Computed values

optB86b-vdW gives a neutral C<sub>i</sub> center in Rh<sub>6</sub>HfSb [P4/mmm] (32-atom supercell, referenced to the pure elements) (remark: doubtful: it includes the strain energy of another functional's geometry) a defect formation enthalpy ΔH<sub>f</sub> of -0.03 eV.

PET-OMat-S (machine-learned potential) predicts that a neutral Co-on-In antisite in Y8CoIn3 [P63mc] (24-atom cell, from the pure elements) has a defect formation enthalpy ΔH<sub>f</sub> of 1.23 eV.

DFT (r2SCAN) gives a neutral Vac<sub>Ge</sub> center in SnGeSi<sub>10</sub> [P3m1] (48-atom supercell, referenced to the pure elements) a defect formation enthalpy ΔH<sub>f</sub> of 3.46 eV.

DFT (r2SCAN) predicts that a neutral Te-on-Ga antisite in BaGa2Se2Te2 [Cccm] (42-atom cell, from the pure elements) (remark: doubtful) has a defect formation enthalpy ΔH<sub>f</sub> of 3.11 eV.

AM05 gives a neutral Vac<sub>Sb</sub> center (site 1 of 4) in AlIn<sub>6</sub>Sb<sub>7</sub> [I-4m2] (28-atom supercell, referenced to the pure elements) (remark: doubtful: it includes the strain energy of another functional's geometry) a defect formation enthalpy ΔH<sub>f</sub> of 1.98 eV.

DFT (r2SCAN) predicts that a neutral As<sub>Si</sub> center in Nb<sub>5</sub>SiAs<sub>2</sub> [C2/c] (32-atom supercell, referenced to the pure elements) has a defect formation enthalpy ΔH<sub>f</sub> of 0.87 eV.

MS1 gives a neutral Vac<sub>W</sub> center in WTa<sub>2</sub>Si<sub>2</sub> [P4/mbm] (30-atom supercell, referenced to the pure elements) (remark: doubtful: it includes the strain energy of another functional's geometry) a defect formation enthalpy ΔH<sub>f</sub> of 1.77 eV.

DFT (r2SCAN) gives a neutral Al<sub>Fe</sub> center in AlFeRuTa [F-43m] (32-atom supercell, referenced to the pure elements) a defect formation enthalpy ΔH<sub>f</sub> of 1.00 eV.

DFT (r2SCAN) gives a neutral P<sub>As</sub> center (site 1 of 2) in Y<sub>8</sub>As<sub>4</sub>PSe<sub>3</sub> [R-3m] (32-atom supercell, referenced to the pure elements) a defect formation enthalpy ΔH<sub>f</sub> of -0.06 eV.

hybrid DFT (HSE06) gives a neutral Vac<sub>O</sub> center (site 2 of 3) in BiCaO<sub>3</sub> [C2/c] (40-atom supercell, referenced to the pure elements) (remark: doubtful: it includes the strain energy of another functional's geometry) a defect formation enthalpy ΔH<sub>f</sub> of 1.52 eV.

PET-MAD-S 1.6 (machine-learned potential) predicts that a neutral Sc<sub>Pd</sub> center in AgPdSc<sub>2</sub> [Fm-3m] (32-atom supercell, referenced to the pure elements) has a defect formation enthalpy ΔH<sub>f</sub> of 2.41 eV.

DFT (r2SCAN) gives a neutral Vac<sub>O</sub> center (next to 3 Ga) in Ga<sub>2</sub>ZnGeO<sub>6</sub> [P-3m1] (40-atom supercell, referenced to the pure elements) a defect formation enthalpy ΔH<sub>f</sub> of 4.49 eV.

DFT (r2SCAN) gives a neutral Vac<sub>La</sub> center in TiLaSb<sub>2</sub> [P4/nmm] (32-atom supercell, referenced to the pure elements) (remark: doubtful) a defect formation enthalpy ΔH<sub>f</sub> of 3.95 eV.

optB88-vdW predicts that a neutral Vac<sub>Pd</sub> center in PdPt<sub>2</sub>Ge [Fmmm] (32-atom supercell, referenced to the pure elements) (remark: doubtful: it includes the strain energy of another functional's geometry) has a defect formation enthalpy ΔH<sub>f</sub> of 0.49 eV.

SevenNet-l3i5 (machine-learned potential) gives a neutral Vac<sub>O</sub> center (site 3 of 3) in HfLa<sub>2</sub>O<sub>5</sub> [C2/c] (48-atom supercell, referenced to the pure elements) a defect formation enthalpy ΔH<sub>f</sub> of 6.36 eV.

r²SCAN+rVV10 gives a neutral Vac<sub>Se</sub> center (site 2 of 3) in WTaSSe<sub>3</sub> [P-6m2] (36-atom supercell, referenced to the pure elements) a defect formation enthalpy ΔH<sub>f</sub> of 2.48 eV.

PET-OMat-S (machine-learned potential) gives a neutral In<sub>i</sub> center in Ga<sub>5</sub>InP<sub>3</sub>Sb<sub>3</sub> [P1] (24-atom supercell, referenced to the pure elements) a defect formation enthalpy ΔH<sub>f</sub> of 1.91 eV.

PET-MAD-S 1.6 (machine-learned potential) predicts that a neutral Vac<sub>Sr</sub> center in Al<sub>6</sub>AgSr [P4/mmm] (32-atom supercell, referenced to the pure elements) has a defect formation enthalpy ΔH<sub>f</sub> of 2.98 eV.

r²SCAN+SOC gives a neutral Cl vacancy (site 1 of 3) in Ru2Cl5I [Amm2] (32-atom cell, from the pure elements) (remark: doubtful: it includes the strain energy of another functional's geometry) a defect formation enthalpy ΔH<sub>f</sub> of 2.36 eV.

SCAN+rVV10 predicts that a neutral Sn interstitial in Fe3Sn4 [C2/m] (28-atom cell, Fe-rich) (remark: doubtful: it includes the strain energy of another functional's geometry) has a defect formation enthalpy ΔH<sub>f</sub> of 2.44 eV.

DFT (PBEsol) predicts that a neutral H<sub>i</sub> center in CdMg<sub>2</sub>O<sub>3</sub> [Cc] (36-atom supercell, referenced to the pure elements) has a defect formation enthalpy ΔH<sub>f</sub> of 0.66 eV.

mBEEF gives a neutral Vac<sub>As</sub> center (8-fold site) in CdCa<sub>2</sub>As<sub>2</sub> [Cmc2<sub>1</sub>] (30-atom supercell, referenced to the pure elements) (remark: doubtful: it includes the strain energy of another functional's geometry) a defect formation enthalpy ΔH<sub>f</sub> of 3.11 eV.

DFT (LDA) predicts that a neutral Ge<sub>Si</sub> center (site 1 of 4) in ordered Ge<sub>0.125</sub>Si<sub>0.875</sub> [P-4m2] (germanium-rich, 64 atoms/cell) (remark: doubtful: it includes the strain energy of another functional's geometry) has a defect formation enthalpy ΔH<sub>f</sub> of 0.02 eV.

DFT (PBEsol) gives a neutral Zr interstitial in HfZr3N2 [P-3m1] (36-atom cell, from the pure elements) a defect formation enthalpy ΔH<sub>f</sub> of 5.74 eV.

DFT (r2SCAN) predicts that a neutral As interstitial in Ag3AsO4 [P-1] (32-atom cell, from the pure elements) has a defect formation enthalpy ΔH<sub>f</sub> of 1.96 eV.

MACE-MPA-0 (machine-learned potential) gives a neutral Se interstitial in Zn8SSe7 [P1] (32-atom cell, from the pure elements) a defect formation enthalpy ΔH<sub>f</sub> of 2.07 eV.

DFT (PBEsol) predicts that a neutral Vac<sub>Ti</sub> center in SnMn<sub>4</sub>Ti [F-43m] (24-atom supercell, referenced to the pure elements) has a defect formation enthalpy ΔH<sub>f</sub> of 4.05 eV.

DFT (LDA) gives a neutral Pt<sub>i</sub> center in Pt<sub>3</sub>Sn<sub>2</sub>S<sub>3</sub>Se<sub>7</sub> [P3m1] (45-atom supercell, referenced to the pure elements) (remark: doubtful: it includes the strain energy of another functional's geometry) a defect formation enthalpy ΔH<sub>f</sub> of 0.57 eV.

r²SCAN+rVV10 predicts that a neutral Vac<sub>Sr</sub> center in Ni<sub>2</sub>SrSb<sub>2</sub> [P4/nmm] (30-atom supercell, referenced to the pure elements) (remark: doubtful: it includes the strain energy of another functional's geometry) has a defect formation enthalpy ΔH<sub>f</sub> of 3.81 eV.

hybrid DFT (HSE06) gives a neutral Vac<sub>Ge</sub> center (site 1 of 3) in Ni<sub>3</sub>PtSr<sub>2</sub>Ge<sub>4</sub> [P-4m2] (30-atom supercell, referenced to the pure elements) (remark: doubtful: it includes the strain energy of another functional's geometry) a defect formation enthalpy ΔH<sub>f</sub> of 2.02 eV.

hybrid DFT (HSE06) gives a neutral Ga vacancy (4-fold site) in Cs2Ga3 [Fmmm] (30-atom cell, Cs-rich) (remark: doubtful: it includes the strain energy of another functional's geometry) a defect formation enthalpy ΔH<sub>f</sub> of 1.22 eV.

hybrid DFT (HSE06) gives a neutral O vacancy in Mg3Al2Si3O12 [Ia-3d] (80-atom cell, from the pure elements) (remark: doubtful: it includes the strain energy of another functional's geometry) a defect formation enthalpy ΔH<sub>f</sub> of 6.16 eV.